Task: estimate the r2SCAN+D3(BJ) result for the (10-10) surface of Cu11Al (space group P-62m) (11.4 Å film).
Answer: computed bandgap energy 0.00 eV

Q: What does vdW-DF2 give for LaSc$_{2}$Zn (space group P4/mmm, No. 123)?
A: The density of states within about 0.4 eV of the Fermi energy is 1.357 states/eV per atom.

Q: What does r2SCAN meta-GGA give for Sr$_{2}$FeNiO$_{6}$ (space group Fm$\bar{3}$m, No. 225) (remark: doubtful)?
A: The spin polarization near the Fermi level is -15.30 %.

Task: estimate the HSE12s result for a thin film exposing the (101) face of FePt$_{4}$Pd (about 11 Å thick) (remark: doubtful).
Answer: work function Φ 4.98 eV

Q: What does HSE06 hybrid DFT give for V$_{\mathrm{Y}}^{×}$ in Y$_{2}$GaSnGe (space group P2$_{1}$/m, No. 11) (30-atom cell)?
A: The density of states within about 0.4 eV of the Fermi energy is 0.446 states/eV per atom.

Task: estimate the DFT-LDA result for the (010) surface of Hf2N2O (space group P21/m) (5.1 Å film) (remark: doubtful: it includes the strain energy of another functional's geometry).
Answer: surface energy γ 2.38 J/m2

Q: What does r2SCAN meta-GGA give for the (010) surface of Hf2NiSi2 (space group C2/m) (5.8 Å film)?
A: The work function Φ is 4.31 eV.

Task: estimate the r2SCAN meta-GGA result for the (100) K$_{2}$TiF$_{5}$ surface (space group Immm, No. 71) (6.0 Å film) (remark: doubtful: the gap is so narrow that the bands may be crossed or inverted).
Answer: computed bandgap energy 0.12 eV

Q: What does MACE-MPA-0 (machine-learned potential) give for V$_{\mathrm{Pt}}^{×}$ in Ti$_{3}$Pt$_{2}$Ga (space group P4/mmm, No. 123) (24-atom cell, from the pure elements)?
A: The ΔE$_{f}$ is 3.01 eV.

Task: estimate the vdW-DF3-opt2 result for a (001)-oriented surface of GaAlCl$_{4}$ (gallium(I) tetrachloroaluminate) (space group P2$_{1}$/c, No. 14) (4.7 Å film) (remark: doubtful: it includes the strain energy of another functional's geometry).
Answer: surface energy γ 0.14 J/m2

Q: What does r2SCAN meta-GGA give for the (001) Rh$_{8}$Co surface (space group I4/mmm, No. 139) (7.5 Å film) (remark: not the ground state)?
A: The density of states within about 0.2 eV of the Fermi energy is 1.462 states/eV per atom, the spin polarization near the Fermi level is -6.36 % and the largest atomic spin magnetic moment is 2.200 μ_B.

Q: What does HSE06+D3(BJ) give for HfTeHI (space group R3m, No. 160)?
A: The computed largest spacing between adjacent energy levels near the Fermi level is 2.015 eV and the computed energy gap between occupied and unoccupied states is 2.015 eV.

Task: estimate the r2SCAN meta-GGA result for Be$_{\mathrm{Ni}}$ in CaF2-type nickel disilicide (1 in 8).
Answer: cell parameter a 5.397 angstrom, mean dopant-site bond length (CN = 8) 2.332 angstrom and change in average atomic volume 0.460 %

Task: estimate the GGA-PBEsol result for Fe$_{5}$CoPd$_{2}$Pt$_{2}$ (space group Pmm2, No. 25).
Answer: heat of formation -0.07 eV/atom

Task: estimate the GGA-PBEsol result for Sc$_{\mathrm{V}}$ in wakefieldite (yttrium vanadate) (1 in 6).
Answer: energy of substitution 4.53 eV

Task: estimate the r2SCAN meta-GGA result for Bi$_{\mathrm{Te}}$ (site 2 of 3) in Ba$_{2}$GaTe$_{4}$ (space group P2$_{1}$/m, No. 11) (1 in 16) (remark: doubtful: the k-mesh, or the interpolation on it, may be too coarse).
Answer: density of states within about 0.4 eV of the Fermi energy 0.267 states/eV per atom

Task: estimate the HSE06+D3 result for Al$_{4}$Se$_{3}$SCl$_{4}$ (space group P3m1, No. 156).
Answer: C$_{44}$ 2.52 GPa, alloy formation enthalpy from the P3m1 parent compounds AlSCl and AlSeCl 1.951 meV/atom and Poisson's ratio from the Hill-averaged bulk and shear moduli 0.272

Task: estimate the HSE06 hybrid DFT result for the (010) Al$_{2}$AsSb surface (space group R$\bar{3}$m, No. 166) (9.5 Å film) (remark: doubtful: it includes the strain energy of another functional's geometry).
Answer: surface energy γ 0.67 J/m2

Q: What does r2SCAN+SOC give for the (110) surface of ScHfRhZn (space group P4mm) (4.6 Å film)?
A: The work function Φ is 3.87 eV.

Q: What does HSE06 hybrid DFT give for the (001) Fe$_{2}$PdNi$_{6}$ surface (space group C2/m, No. 12) (21.4 Å film)?
A: The density of states within about 0.2 eV of the Fermi energy is 0.341 states/eV per atom, the spin polarization near the Fermi level is -36.93 % and the largest atomic spin magnetic moment is 3.459 μ_B.

Q: What does r2SCAN+rVV10 give for Cu3Au-type Pt$_{3}$Sn?
A: The density of states within about 0.4 eV of the Fermi energy is 0.316 states/eV per atom.

Q: What does PET-OMat-S (machine-learned potential) give for Zn3SeTe2 (space group Cc) (remark: without LO-TO splitting)?
A: The highest Γ-point phonon frequency is 194 cm⁻¹.

Q: What does DFT-LDA give for H$_{\mathrm{i}}^{×}$ in Sc$_{6}$InN$_{7}$ (space group R$\bar{3}$, No. 148) (28-atom cell, from the pure elements) (remark: doubtful: it includes the strain energy of another functional's geometry)?
A: The ΔE$_{f}$ is 0.73 eV.

Q: What does r2SCAN+rVV10 give for V$_{\mathrm{Ba}}^{×}$ in Ba$_{2}$YbBiO$_{6}$ (space group R$\bar{3}$, No. 148) (30-atom cell, from the pure elements) (remark: doubtful: it includes the strain energy of another functional's geometry)?
A: The ΔE$_{f}$ is 9.66 eV.

Task: estimate the r2SCAN meta-GGA result for a neutral Ir-on-Ni antisite (site 1 of 3) in IrNi5 (space group C2/m) (36-atom cell).
Answer: density of states within about 0.4 eV of the Fermi energy 1.076 states/eV per atom, spin polarization near the Fermi level -55.32 %, net spin magnetisation per cell 28.63 μ_B and largest atomic spin magnetic moment 0.909 μ_B

Q: What does TM give for Zr$_{\mathrm{Hf}}$ in HfMoFe$_{4}$ (space group F$\bar{4}$3m, No. 216) (1 in 4) (remark: doubtful: it includes the strain energy of another functional's geometry)?
A: The energy of substitution is 0.27 eV.

Task: estimate the HSE06 hybrid DFT result for a 2D slab of Tl$_{2}$ReBr$_{6}$ (space group C2/m, No. 12) (2 layers) (remark: not the ground state; doubtful).
Answer: harmonic mean of the directional hole effective masses 1.288 m₀

Task: estimate the r2SCAN+D3(BJ) result for Sb$_{\mathrm{S}}$ (site 5 of 6) in anorpiment (diarsenic trisulfide) (1 in 24).
Answer: energy of substitution 1.48 eV

Task: estimate the r2SCAN meta-GGA result for Zn substituting for Sn (site 1 of 3) in Sr2MgGa3Sn4 (space group C222) (1 in 12).
Answer: density of states within about 0.4 eV of the Fermi energy 0.329 states/eV per atom

Task: estimate the PET-OMAD-S (machine-learned potential) result for the (11$\bar{2}$0) Ti$_{4}$GaC$_{2}$S surface (space group P$\bar{6}$m2, No. 187) (6.2 Å film).
Answer: surface energy γ 2.46 J/m2

Task: estimate the r2SCAN meta-GGA result for Zr$_{8}$C$_{4}$O (space group P$\bar{4}$m2, No. 115).
Answer: density of states within about 0.4 eV of the Fermi energy 0.475 states/eV per atom

Task: estimate the r2SCAN meta-GGA result for a two-dimensional crystal of MnC₂O₆ (space group R3̄) (4-layer stack).
Answer: CBM depth below vacuum 5.72 eV